cubic FeVSb was studied in r2SCAN meta-GGA, where its highest Γ-point phonon frequency of the simulation cell equals 333.3 cm-1.
orthorhombic WLaO4 (Cmmm) was studied in DFT (PBEsol), where its mass per unit volume equals 7.519 g/cc, its average nearest-neighbor distance equals 2.021 Å, its lattice parameter a equals 7.143 Å, its unit cell dimension b equals 7.147 Å, its cell length c equals 3.346 Å and its average La-site bond length (6 nearest neighbors) equals 2.381 Å.
Within MS0, hexagonal GaPtZr (P63/mmc) is found to have an electronic density of states near the Fermi level (within about 0.2 eV) of 0.573 states/eV per atom.
trigonal Sn2Ir2Zn (P-3m1) was studied in DFT (PBEsol) (remark: without LO-TO splitting), where its ω_max(Γ) equals 194 cm-1.